We ran r2SCAN+rVV10 on Rb2KTl3Cl6 (C2/m) and found that its K–Cl nearest-neighbor distance is 3.10 Å, its Tl–Cl nearest-neighbor distance is 3.15 Å and its Rb–Cl nearest-neighbor distance is 3.22 Å.
When CuInTiSe3 (Cmcm) is calculated with DFT (r2SCAN), the D(EF) is 0.086 per eV per atom.
When Ti2Nb4Ga3C3 (C2/c) is calculated with DFT (r2SCAN), the second-order elastic constant C44 is 129 GPa, the second-order elastic constant C55 is 130 GPa, the second-order elastic constant C66 is 98.1 GPa, the second-order elastic constant C15 is -0.5 GPa, the second-order elastic constant C25 is -0.5 GPa and the second-order elastic constant C35 is 0.1 GPa.
We ran r2SCAN+rVV10 on ScBi (P63/mmc) and found that its N_3d(EF) of Sc in states/(eV·Sc atom) is 0.32, its N_6s(EF) of Bi in states/(eV·Bi atom) is 0.001 and its N_6p(EF) of Bi in states/(eV·Bi atom) is 0.063.